Computed values

Task: estimate the MACE-MPA-0 (machine-learned potential) result for GaAl₂N₃ (Cm).
Answer: ΔHf -1.15 eV per atom

Q: What does PET-OMat-S (machine-learned potential) give for Sn₂GeSi₂₁ (Cm)?
A: The K0 is 79 GPa.

Task: estimate the rSCAN result for AlIn₅N₂As₃Sb (P1).
Answer: mean density of states in a window of roughly ±0.4 eV centred on EF 0.079 states/eV per atom

Q: What does PBE give for a (100) slab of Ti₃MoN₂ (Imm2) (8.2 Å thick layer) (remark: doubtful: it includes the strain energy of another functional's geometry)?
A: The E_surf is 1.80 J/m2.

Q: What does PBE+D3(BJ) give for neutral Si_C (site 3 of 3) in ordered Sn₀.₂Si₀.₈C (I-4m2) (50-atom simulation cell, with respect to the elemental phases) (remark: doubtful: it includes the strain energy of another functional's geometry)?
A: The ΔEf is 2.87 eV.

Q: What does r2SCAN give for a (10-10) slab of AuInO₂ (R-3m) (3.8 Å thick layer)?
A: The work function Φ is 5.79 eV.

Task: estimate the HSEsol result for ordered PbTe₀.₂₅S₀.₇₅ (Pm-3m).
Answer: calculated VBM–CBM gap 0.50 eV

Q: What does PBEsol give for InGaSc₂O₆ (R3)?
A: The ΔHf is -2.69 eV per atom.